Calculations on the initial uptake of tricarbonyl(trimethylenemethane)ruthenium after the inhibitor bis(dimethylamino)dimethylsilane (100 Pa; a layer with a one-molecule gap in each cell wherever it stays, which leaves Co(0001) and SiOCH with none) on bare Co(0001) versus methylated amorphous SiO₂ (SiOCH model) with 2.8 Si-CH₃ per nm² and 1.4 OH per nm² (under 10 Pa of precursor) with transition-state theory on optB88-vdW//r2SCAN+rVV10 (no better than guessing on published processes) (remark: r2SCAN+rVV10 missed its lab check on sticking probabilities; first steps on ideal surfaces, not a film's selectivity; one patch of a glass that a learned potential made; the limits are for a further step that takes 1 s or no time; the slab may have a lower form; this approach missed its lab check on selectivity; uptake on Co(0001) may be too high; uptake on SiOCH may be too low) yield a lower bound on log10(r_uptake on Co(0001) / r_uptake on SiOCH) at 250 °C of 7.5, a lower bound on log10(r_uptake on Co(0001) / r_uptake on SiOCH) at 350 °C of 7.0, an orders of magnitude by which uptake on Co(0001) is faster than on SiOCH at 250 °C, upper limit of 9.1 and an orders of magnitude by which uptake on Co(0001) is faster than on SiOCH at 350 °C, upper limit of 10.5.